Simulation summary

Within LAK on r2SCAN geometries, an O atom (bonded to 1 In and 3 Zn; 2.98 Å from the defect) at an O vacancy holding two H (charge +2; as one H on metal and a hydroxyl; the missing O was bonded to 2 In and 2 Zn; nearest metals Zn at 1.9 Å, Zn at 1.9 Å, In at 2.6 Å, In at 2.9 Å and Zn at 3.3 Å) in amorphous indium zinc oxide with an atomic In:Zn ratio of 1:5 (remark: such values missed their lab check; a learned potential made the glass) is found to have a quadrupole coupling C_Q of ¹⁷O of -3.50 MHz.

Within HSE06 on r2SCAN geometries, an O atom (bonded to 2 Ga and 1 Zn; 2.83 Å from the defect) at interstitial H (charge -1; as a hydroxyl; nearest metals Ga at 2.4 Å, Zn at 2.7 Å, Ga at 2.8 Å, Ga at 3.0 Å and Ga at 3.0 Å) in amorphous gallium zinc oxide with an atomic Ga:Zn ratio of 2:1 (remark: such values missed their lab check; a learned potential made the glass; metals trap two of the electrons) is found to have a quadrupole coupling C_Q of ¹⁷O of 5.91 MHz.

An O atom (bonded to 2 Ga and 1 Zn; 2.41 Å from the defect) at interstitial H (charge -1; as H on metal; nearest metals Zn at 1.7 Å, Ga at 1.9 Å, Zn at 2.1 Å, Ga at 2.4 Å and Zn at 2.9 Å) in a-In–Ga–Zn–O with cation ratio In:Ga:Zn = 1:3:6 was studied in DFT (r2SCAN) (remark: such values missed their lab check; a learned potential made the glass; usually not the lowest form at this charge), where its quadrupole coupling C_Q of ¹⁷O equals 5.32 MHz and its field-gradient asymmetry η equals 0.55.

An O atom (bonded to 1 Ga and 3 Zn at 1.88 to 2.06 Å) in amorphous Ga-Zn oxide (Ga:Zn = 1:2) (defect-free, quenched sample 6) was studied in DFT (r2SCAN) (remark: such values missed their lab check; a learned potential made the glass), where its quadrupole coupling C_Q of ¹⁷O equals -2.03 MHz and its field-gradient asymmetry η equals 0.61.

An O atom (bonded to 1 In, 1 Ga and 1 Zn at 1.81 to 2.16 Å) in a-In–Ga–Zn–O with cation ratio In:Ga:Zn = 1:3:2 (quenched, defect-free, sample ID 6) was studied in DFT (r2SCAN) (remark: such values missed their lab check; a learned potential made the glass), where its quadrupole coupling C_Q of ¹⁷O equals 5.21 MHz and its field-gradient asymmetry η equals 0.37.

An O atom (bonded to 3 In and 1 Ga; 2.75 Å from the defect) at an O vacancy holding two H (charge 0; as two H on metals; the missing O was bonded to 4 In; nearest metals In at 2.2 Å, In at 2.2 Å, In at 2.3 Å, In at 2.4 Å and Ga at 3.7 Å) in amorphous indium gallium oxide with an atomic In:Ga ratio of 2:1 was studied in HSE06 on r2SCAN geometries (remark: such values missed their lab check; a learned potential made the glass), where its quadrupole coupling C_Q of ¹⁷O equals -2.85 MHz.

Within DFT (r2SCAN), an O atom (bonded to 2 In and 2 Zn; 3.93 Å from the defect) at an O vacancy holding one H (charge +1; as H on metal; the missing O was bonded to 2 In and 2 Zn; nearest metals Zn at 1.7 Å, Zn at 1.8 Å, In at 2.5 Å, In at 2.7 Å and Zn at 3.6 Å) in a-In–Ga–Zn–O with cation ratio In:Ga:Zn = 3:1:1 (remark: such values missed their lab check; a learned potential made the glass) is found to have a quadrupole coupling C_Q of ¹⁷O of 2.77 MHz and a field-gradient asymmetry η of 0.22.

An O atom (bonded to 1 In, 2 Ga and 1 Zn; to 2 Ga and 1 Zn without the defect; 2.78 Å from the defect) at an O vacancy holding one H (charge +1; as H on metal; the missing O was bonded to 1 In and 2 Ga; nearest metals Ga at 1.9 Å, In at 2.1 Å, Ga at 2.4 Å, Zn at 2.8 Å and In at 3.6 Å) in a-In–Ga–Zn–O with cation ratio In:Ga:Zn = 1:2:1 was studied in DFT (r2SCAN) (remark: such values missed their lab check; a learned potential made the glass), where its quadrupole coupling C_Q of ¹⁷O equals 2.17 MHz and its field-gradient asymmetry η equals 0.82.

Within DFT (r2SCAN), an O atom (bonded to 4 In; 3.85 Å from the defect) at an O vacancy holding one H (charge -1; as H on metal; the missing O was bonded to 4 In; nearest metals In at 1.9 Å, In at 2.2 Å, In at 2.4 Å, In at 2.4 Å and In at 3.4 Å) in am-In2O3 (remark: such values missed their lab check; a learned potential made the glass; it may ionize in a larger cell; metals trap two of the electrons, and in HSE06 such forms are almost never as stable as charge +1; includes a lasting rearrangement of the glass) is found to have a quadrupole coupling C_Q of ¹⁷O of 3.14 MHz and a field-gradient asymmetry η of 0.61.

An O atom (bonded to 4 Zn at 1.91 to 2.49 Å) in amorphous gallium zinc oxide with an atomic Ga:Zn ratio of 1:5 (quenched, defect-free, sample ID 7) was studied in DFT (r2SCAN) (remark: such values missed their lab check; a learned potential made the glass), where its quadrupole coupling C_Q of ¹⁷O equals -4.41 MHz and its field-gradient asymmetry η equals 0.44.

Within DFT (r2SCAN), an O atom (bonded to 3 In at 2.05 to 2.11 Å) in amorphous indium zinc oxide with an atomic In:Zn ratio of 2:1 (quenched, defect-free, sample ID 4) (remark: such values missed their lab check; a learned potential made the glass) is found to have a quadrupole coupling C_Q of ¹⁷O of 3.65 MHz and a field-gradient asymmetry η of 0.31.

Within DFT (r2SCAN), an O atom (neighbours Zn at 1.96 Å (which has 4 O), Zn at 1.98 Å (4 O), Zn at 2.03 Å (4 O), In at 2.20 Å (5 O); 2.44 Å from the defect) at an O vacancy (charge 0; the missing O was bonded to 2 In and 2 Zn; nearest metals In at 1.6 Å, In at 1.9 Å, Zn at 2.3 Å, Zn at 2.7 Å and Zn at 2.9 Å) in a-In–Ga–Zn–O with cation ratio In:Ga:Zn = 5:1:6 (remark: such values missed their lab check; a learned potential made the glass) is found to have a quadrupole coupling C_Q of ¹⁷O of 2.10 MHz and a field-gradient asymmetry η of 0.81.